DFT results

ordered Mg0.75Hg0.25Te (I-42m, #121)
functional: r²SCAN
density ρ: 4.76 g/cm3
E_hull (compound itself excluded from the hull): 10 meV per atom
E_coh: 2.67 eV/atom

cubic antiperovskite Ca3GeO (Pm-3m, #221)
functional: r²SCAN
density ρ: 3.33 g/cm3
E_coh: 4.34 eV/atom

FeCoB2 (Pmc21, #26)
functional: r²SCAN
density ρ: 7.27 g/cm3
E_hull (compound itself excluded from the hull): 41 meV per atom
E_coh: 5.66 eV/atom
density of states at the Fermi energy: 0.32 per eV per atom

rubidium magnesium iodide (RbMgI3) (P63/mmc, #194)
functional: r²SCAN+rVV10
density ρ: 4.17 g/cm3
E_hull (compound itself excluded from the hull): 26 meV per atom
E_coh: 2.81 eV/atom

Sc3AsN (Cmcm, #63)
functional: r²SCAN
density ρ: 4.52 g/cm3
E_hull (compound itself excluded from the hull): 42 meV per atom
E_coh: 5.45 eV/atom
density of states at the Fermi energy: 0.62 per eV per atom

Zn4BeS5 (I-4, #82)
functional: r²SCAN
density ρ: 3.89 g/cm3
E_hull (compound itself excluded from the hull): 9 meV per atom
E_coh: 3.47 eV/atom

ZnFeRhO4 (Imma, #74)
functional: r²SCAN+U
density ρ: 6.29 g/cm3
E_hull (compound itself excluded from the hull): -3 meV per atom

FeCo2Sn3 (Pmma, #51)
functional: r²SCAN
density ρ: 8.37 g/cm3
E_hull (compound itself excluded from the hull): 141 meV per atom
E_coh: 3.92 eV/atom
density of states at the Fermi energy: 0.53 per eV per atom